Q: What does DFT (PBEsol) give for monoclinic NaK2RbCl4 [P2/m]?
A: The B0 is 19 GPa.

Q: What does DFT (r2SCAN) give for orthorhombic Ga2AlCo9 [Immm]?
A: The B0 is 183 GPa.

Q: What does MACE-MPA-0 (machine-learned potential) give for trigonal Bi2Cd2Mg [P-3m1]?
A: The B0 is 36 GPa.

Task: estimate the PET-MAD-S 1.6 (machine-learned potential) result for cubic Mo4HfSc [F-43m].
Answer: B0 147 GPa

Task: estimate the DFT (LDA) result for monoclinic TeSe5 [C2].
Answer: B0 40 GPa

Task: estimate the PET-OMat-S (machine-learned potential) result for orthorhombic Au3Nb3Ti3MnZr2 [Cmm2].
Answer: B0 120 GPa

Q: What does DFT (PBEsol) give for Cu4Hg2SiGeS8 [Pm]?
A: The B0 is 81 GPa.

Task: estimate the HISS result for hexagonal Pd5Mn [P-62m] (remark: not the ground state).
Answer: B0 147 GPa